Simulation summary

| Crystal | Space group | System | Theory | Remark | Result |
|---|---|---|---|---|---|
| ScAl2 | Fd-3m | anti-site disordering, long-range order parameter 0.01, where 1 is ordered and 0 random | DFT-PBEsol | the lattice partly rebuilt itself on relaxing; a cell changed shape, which a film might not allow | density 2.91 g/cm^3; relative volume difference from the pristine crystal with the same number of sites (uncertain by 0.5 percentage points or more) 5.7 % |
| Ru (ruthenium metal) | P6_3/mmc | random distribution of As on the Ru sublattice, 3.1 per 100 lattice sites | DFT-PBEsol | - | density 12.5 g/cm^3; relative volume difference from the pristine crystal with the same number of sites (uncertain by 0.5 percentage points or more) 0.3 % |
| polar orthorhombic (Pca21) Hf0.5Zr0.5O2 with Y on 9.38% of the cation sites and V on 9.38% of the cation sites | - | stress-free, one quasi-random Hf13Zr13Y3V3O64 cell | r²SCAN+rVV10 | the polar phase is strongly distorted | density 7.528 g/cm^3; effective phonon frequency of the polar modes 251 1/cm |